Crystal & Functional & Remark & Result \\
\hline
the reaction AlH(Cp)* → AlH* + (Cp)* on Al/Ni-terminated NiAl(110) & harmonic transition-state theory on optB88-vdW//rev-vdW-DF2 & the same calculation in rev-vdW-DF2 missed its lab check on barriers; the barrier may be too low, as DFT didn't follow the whole path & log10 of the forward rate constant in s⁻¹ (200 °C) -1.3; log10 of the forward rate constant in s⁻¹ (300 °C) 1.1; log10 of the forward rate constant in s⁻¹ (400 °C) 2.7; log10 of the backward rate constant in s⁻¹ (300 °C, per site at unit coverages) 5.0 \\
H₂O₂* dissociation to 2 OH* on Rh(111) & harmonic transition-state theory on RPBE//rev-vdW-DF2 & the saddle is mainly another motion than the bond's breaking & log10 of the forward rate constant in s⁻¹ (200 °C) 11.3; log10 of the forward rate constant in s⁻¹ (300 °C) 11.5; log10 of the forward rate constant in s⁻¹ (400 °C) 11.6; log10 of the backward rate constant in s⁻¹ (300 °C, per site at unit coverages) -8.2; log10 of the reaction probability per collision from the gas (300 °C) -3.6 \\
Al(CH₂CHCH₂)(CH₃)(ads) → Al(CH₂CHCH₂)(ads) + CH₃(ads) on mixed-terminated (Al/Ir) IrAl(110) & harmonic transition-state theory on rev-vdW-DF2 & this method missed its lab check on barriers; the saddle has no imaginary mode on a rigid slab & log10 of the forward rate constant in s⁻¹ (200 °C) 2.5; log10 of the forward rate constant in s⁻¹ (300 °C) 4.3; log10 of the forward rate constant in s⁻¹ (400 °C) 5.5; log10 of the backward rate constant in s⁻¹ (300 °C, per site at unit coverages) 8.2 \\
the reaction CH3C(CH2)CH3* → CH3C(CH2)CH2* + H* on Ru(0001) & harmonic transition-state theory on optB88-vdW//rev-vdW-DF2 & the same calculation in rev-vdW-DF2 missed its lab check on barriers & log10 of the forward rate constant in s⁻¹ (200 °C) 7.6; log10 of the forward rate constant in s⁻¹ (300 °C) 8.6; log10 of the forward rate constant in s⁻¹ (400 °C) 9.3; log10 of the backward rate constant in s⁻¹ (300 °C, per site at unit coverages) 4.6; log10 of the reaction probability per collision from the gas (300 °C) 0.0 \\
Ru(PF₃)₂* dissociation to Ru(PF₃)* + PF₃* over the Ru/Si-terminated CsCl-type RuSi(110) slab & harmonic transition-state theory on optB88-vdW//rev-vdW-DF2 & the same calculation in rev-vdW-DF2 missed its lab check on barriers; an earlier saddle may be higher & log10 of the forward rate constant in s⁻¹ (200 °C) -0.4; log10 of the forward rate constant in s⁻¹ (300 °C) 1.9; log10 of the forward rate constant in s⁻¹ (400 °C) 3.5; log10 of the backward rate constant in s⁻¹ (300 °C, per site at unit coverages) 4.6 \\
reaction N₂H₄* + Cl* → NH₂NH* + HCl* on the Mo(110) surface & harmonic transition-state theory on rev-vdW-DF2 & this method missed its lab check on barriers; only an estimate, as no saddle converged & log10 of the forward rate constant in s⁻¹ (200 °C, per site at unit coverages) -6.2; log10 of the forward rate constant in s⁻¹ (300 °C, per site at unit coverages) -2.6; log10 of the forward rate constant in s⁻¹ (400 °C, per site at unit coverages) -0.1; log10 of the backward rate constant in s⁻¹ (300 °C, per site at unit coverages) 5.8 \\
decomposition of adsorbed CH₂NH₂ to adsorbed CHNH₂ and adsorbed H on silicon-terminated HfSi(210) (indexed with b < c < a) & harmonic transition-state theory on r2SCAN+rVV10//rev-vdW-DF2 & the same calculation in rev-vdW-DF2 missed its lab check on barriers & log10 of the forward rate constant in s⁻¹ (200 °C) 5.5; log10 of the forward rate constant in s⁻¹ (300 °C) 6.8; log10 of the forward rate constant in s⁻¹ (400 °C) 7.7; log10 of the backward rate constant in s⁻¹ (300 °C, per site at unit coverages) 4.0 \\
Al(C₂H₅)₃Cl* + Ti(CH₃)Cl₂* ⟶ Al(C₂H₅)₂Cl* + Ti(C₂H₅)(CH₃)Cl₂* step at the Al-terminated γ-TiAl (110) slab & harmonic transition-state theory on r2SCAN+rVV10//rev-vdW-DF2 & the same calculation in rev-vdW-DF2 missed its lab check on barriers; the energy of spin polarization is rev-vdW-DF2's; the slab's lower magnetic state isn't used & log10 of the forward rate constant in s⁻¹ (200 °C, per site at unit coverages) 8.6; log10 of the forward rate constant in s⁻¹ (300 °C, per site at unit coverages) 9.1; log10 of the forward rate constant in s⁻¹ (400 °C, per site at unit coverages) 9.4 \\